DFT results

Task: estimate the HSE result for an O atom (bonded to 1 Al at 1.70 Å and 1 Hf at 1.90 Å with an angle of 148°; 5.2 Å from the defect's centre; 0.6 Å into the amorphous Al2O3 from the interface) at interstitial H (charge -1; 0.1 Å into the amorphous HfO2 from the interface) in a stack of amorphous HfO$_2$/amorphous Al$_2$O$_3$ heterostructure (remark: one small model of the interface; includes a wider rearrangement of the stack).
Answer: oxygen partial atomic charge (IAO scheme, ground state) -0.79 e

Q: What does HSE give for an O atom (bonded to 1 Si at 1.61 Å and 2 Hf at 2.25 to 2.31 Å; 4.6 Å from the defect's centre; 0.2 Å into the monoclinic HfO2 from the interface) at an O vacancy with 2 La in place of 2 Hf beside it (charge -1; spin moment 1 μB; 0.9 Å into the monoclinic HfO2 from the interface) in a stack of (001)-oriented monoclinic HfO$_2$ on amorphous SiO$_2$ (remark: one small model of the interface; includes a wider rearrangement of the stack)?
A: The oxygen partial atomic charge (IAO scheme, ground state) is -0.89 e.

Q: What does HSE give for an O atom (bonded to 1 Ga at 1.87 Å, 1 Hf at 1.97 Å and 1 Zn at 2.01 Å; bonded to the added Hf; 1.4 Å into the amorphous InGa3Zn2O8 from the interface) at Hf on Ga's site with added H (charge +2; 2.5 Å into the amorphous InGa3Zn2O8 from the interface) in a stack of amorphous Al2O3 on amorphous InGa3Zn2O8 (remark: one small model of the interface; includes a wider rearrangement of the stack)?
A: The oxygen partial atomic charge (IAO scheme, ground state) is -0.87 e.

Q: What does HSE give for an O atom (bonded to 2 Si at 1.64 to 1.65 Å with an angle of 144°; 1.6 Å from the defect's centre; at the Si/SiO2 interface at the channel's lower face) at a Si dangling bond (backed by two Si and one O) (charge 0; spin moment 1 μB; 0.5 Å into the Si from the Si/SiO2 interface at the channel's lower face) in a stack of HfO$_2$/SiO$_2$ doped with Al on (001)-oriented Si (remark: one small model of the interface)?
A: The oxygen partial atomic charge (IAO scheme, ground state) is -0.88 e.